DFT results

When half-Heusler VRuSb(110) surface (film thickness 6.3 Å) is calculated with HISS (remark: doubtful: it includes the strain energy of another functional's geometry), the surface energy γ is 2.0 J m⁻².
We ran r2SCAN-L on a Mo<sub>Ta</sub> center in monoclinic Ti<sub>3</sub>Ta<sub>2</sub>C<sub>4</sub> (space group C2/m) (substitution level 1/6) and found that its density of states within about 0.4 eV of the Fermi energy is 0.348 states/eV per atom.
When a Si<sub>In</sub> center in tetragonal MgLaZnIn<sub>2</sub> (space group I-4m2) (substitution level 1/10) is calculated with HSE12s, the density of states within about 0.4 eV of the Fermi energy is 0.274 states/eV per atom.
When monoclinic Mg<sub>2</sub>PdAu<sub>8</sub>(001) surface (space group C2/m) (film thickness 6.2 Å) is calculated with hybrid DFT (HSE06), the workfunction is 4.7 eV.
When a neutral Cu<sub>i</sub> center in monoclinic Li<sub>2</sub>MoOF<sub>5</sub> (space group Cm) (27 atoms/cell) is calculated with revM11 (remark: doubtful), the theoretical maximum bandgap in the neighbourhood of the Fermi energy is 6.719 eV.
When a neutral Te vacancy in Y4GaTeSe2 (space group P2/m) (32-atom cell, from the pure elements) is calculated with SevenNet-0 (machine-learned potential), the ΔE<sub>f</sub> is 3.5 eV.
We ran PET-OMat-S+D3(BJ) (machine-learned potential) on monoclinic TlCl<sub>2</sub>Br (space group Cm) and found that its wavenumber of the lowest-lying optical phonon at the Brillouin zone centre (negative if imaginary) is 33.15 cm⁻¹.
When orthorhombic Cd<sub>2</sub>OS(110) surface (space group Cmc2<sub>1</sub>) (film thickness 3.5 Å) is calculated with MS-B86bl, the VBM depth below vacuum is 5.7 eV.
When monoclinic Ti<sub>3</sub>Pd<sub>7</sub>(100) surface (space group C2/m) (film thickness 6.9 Å) is calculated with r2SCAN+SOC, the density of states within about 0.2 eV of the Fermi energy is 0.766 states/eV per atom.
When monoclinic BaSrRhO<sub>3</sub> (space group C2/m) is calculated with DFT-PBEsol (remark: without LO-TO splitting), the ω<sub>max</sub>(Γ) is 731 cm⁻¹.
We ran DFT (r2SCAN) on a Sb<sub>W</sub> center in monoclinic nickel tungstate (NiWO<sub>4</sub>) (space group P2/c) (substitution level 1/4) (remark: not the ground state; doubtful) and found that its energy of substitution is 4.5 eV.
When a Hg<sub>Ga</sub> center in rhombohedral ordered Ca<sub>2</sub>AgIn<sub>0.5</sub>Ga<sub>0.5</sub> (space group R-3m) (substitution level 1/4) is calculated with r2SCAN+SOC, the density of states within about 0.4 eV of the Fermi energy is 0.583 states/eV per atom.
We ran DFT (r2SCAN) on the (11-20) surface of TiTa6Nb2 (space group P-3m1) (6.9 Å film) and found that its mean NN distance is 2.765 Å, its z<sub>max</sub> − z<sub>min</sub> of the slab's atomic positions is 4.524 Å and its minimum distance between any two atoms is 2.739 Å.
We ran DFT (r2SCAN) on trigonal HgGeS(11-20) surface (space group P3m1) (film thickness 10.7 Å) and found that its electron affinity is 4.2 eV.
We ran DFT (LDA) on monoclinic ordered Ga<sub>0.2</sub>Al<sub>0.8</sub>P<sub>0.2</sub>As<sub>0.8</sub>(010) surface (space group Cm) (film thickness 6.0 Å) and found that its VBM depth below vacuum is 5.5 eV.
When tetragonal Cu<sub>2</sub>CrS<sub>4</sub> (space group I-42m) is calculated with hybrid DFT (HSE06), the theoretical band gap is 1.2 eV.